Formula & Case & Functional & Remark & Quadrupole coupling C_Q of ¹⁷O [MHz] \\
\hline
a-InGaZnO$_{4}$ obtained at a quenching rate of 3 K ps⁻¹ & O atom (bonded to 1 In, 2 Ga and 1 Zn at 1.88 to 2.41 Å), sample 8, generated by quenching, no defect introduced & LAK on r2SCAN geometries & such values missed their lab check; a learned potential made the glass & 3.91 \\